formula  symmetry  theory  calculated VBM–CBM gap [eV]
ScZr3In4  P4/mmm  DFT-r2SCAN  0.00
Na2MgPuCl8  P2/m, no. 10  DFT-HSE06  2.07
Ag2ZrAl  P4mm, no. 99  DFT-r2SCAN  0.00
Tl2NiMn2O6  R-3, no. 148  DFT-HSE06  1.59